Computed values

Compound, Symmetry, Case, Theory, Remark, Result
ZnCd₄In₂S₈, "I4̄m2, no. 119", -, DFT-PBEsol, doubtful, mean electronic relative permittivity 6.392; long-wavelength refractive index (mean over directions) 2.528
CrB-type yttrium monosilicide, -, -, vdW-DF-cx, -, density of states within about 0.2 eV of the Fermi level 0.522 states/eV per atom; mean Fermi velocity 4.282 10⁵ m/s
rhombohedral NiF3, R-3c, -, AM05, -, magnetic moment 0.25 μB/atom
Cd2HgZn3Te6, P3m1, -, DFT-PBEsol, -, formation energy -0.33 eV/atom
Pb2Hg2ZnS5, I-4m2, -, MACE-MPA-0 (machine-learned potential), -, formation energy -0.32 eV/atom
ordered GeS₀.₂Se₀.₂Te₀.₆, "Cm, no. 8", biaxially strained by +1% in the (001) plane, HISS+SOC, -, "calculated smallest direct gap 1.263 eV; energy relative to the unstrained cell 0.858 meV/atom; mean in-plane stress, positive in tension 0.526 GPa"
Na₃VS₂Se₂, "Fmm2, no. 42", -, DFT-PBEsol, without LO-TO splitting, highest zone-center phonon 474 cm-1
ordered AlP₀.₅As₀.₂₅Sb₀.₂₅, "Amm2, no. 38", biaxially strained by -1.5% in the (001) plane, DFT (LDA), -, volume 22.2 Å³/atom
ordered ZrS₀.₅Se₁.₅, "P1̄, no. 2", -, rVV10, -, volume 26.1 Å³/atom
Cs₂SrF₄, "I4/mmm, no. 139", -, DFT-r2SCAN, -, lattice constant a 4.734 Å; lattice constant c 14.94 Å; density 4.258 g/cm³; mean distance to the nearest neighbour 2.517 Å; shortest distance from Cs to its first shell of neighbours 2.860 Å; longest distance from Cs to its first shell of neighbours 2.860 Å
BaAuO2, C2/m, -, DFT-HSE06, -, density of states within about 0.4 eV of the Fermi level 1.057 states/eV per atom
Sc₃Al₂GaN₆, "P3m1, no. 156", -, DFT-r2SCAN, without LO-TO splitting, highest zone-center phonon 797 cm-1